Calculations on delta-MoN in P63mc (+1.5% uniaxial strain along [0001]) with DFT-PBE yield a density of states within about 0.4 eV of the Fermi level of 0.427 states/eV per atom and a uniaxial stress, positive in tension of 8.823 GPa.

Calculations on tetragonal Fe in I4/mmm, no. 139 (+1.6% biaxial strain in the (001) plane) with DFT-r2SCAN yield a density of states within about 0.4 eV of the Fermi level of 1.141 states/eV per atom, a largest spin moment on one atom of 2.495 μB, an energy relative to the unstrained cell of 5.397 meV/atom and a mean in-plane stress, positive in tension of 4.548 GPa. Experiment gives unstrained Fe (γ (fcc), Fm-3m) an ordered moment of 0.7 μB (for Fe, approximate, metastable γ-Fe at low temperature).

Calculations on trigonal W₂NbCN₂ in P3m1, no. 156 (at 8 GPa) with DFT-r2SCAN yield a density of states within about 0.4 eV of the Fermi level of 0.495 states/eV per atom.

Calculations on trigonal Ti₄S₅Se₃ in P3m1, no. 156 (P3m1 order with 15% unlike pairs) with PBE+D3(BJ) yield a density of states within about 0.4 eV of the Fermi level of 0.402 states/eV per atom and an energy relative to the P3m1 order with 25% unlike pairs of -7.992 meV/atom.

With DFT-r2SCAN, we obtain for tetragonal MoTiN in I4̄m2, no. 119 a density of states within about 0.4 eV of the Fermi level of 0.553 states/eV per atom.

With DFT-r2SCAN, we obtain for hexagonal V₅HfN₆ in P6̄m2, no. 187 a density of states within about 0.4 eV of the Fermi level of 0.379 states/eV per atom.

Calculations on Hf3Ni2Si3 in Cmcm (-1% biaxial strain in the (001) plane) with DFT-r2SCAN yield a density of states within about 0.4 eV of the Fermi level of 0.452 states/eV per atom.

Calculations on orthorhombic NiTiSi (+3% biaxial strain in the (001) plane) with PW91 yield a density of states within about 0.4 eV of the Fermi level of 0.602 states/eV per atom.

With DFT-PBEsol, we obtain for rhombohedral Mo₆SbTe₈ in R3̄, no. 148 a density of states within about 0.4 eV of the Fermi level of 0.443 states/eV per atom.

With DFT (LDA), we obtain for monoclinic Sn₄Cu₃Au₄Pd in C2/m, no. 12 a density of states within about 0.4 eV of the Fermi level of 0.319 states/eV per atom.

With DFT-r2SCAN, we obtain for hexagonal V₂Ti₃Si₃ in P6₃/mcm, no. 193 (-1.5% biaxial strain in the (10-10) plane) a density of states within about 0.4 eV of the Fermi level of 0.602 states/eV per atom, an energy relative to the unstrained cell of 6.947 meV/atom and a mean in-plane stress, positive in tension of -5.306 GPa.

Calculations on monoclinic PdCrOSe in Pm, no. 6 with DFT-PBE yield a density of states within about 0.4 eV of the Fermi level of 0.598 states/eV per atom and a largest spin moment on one atom of 1.928 μB.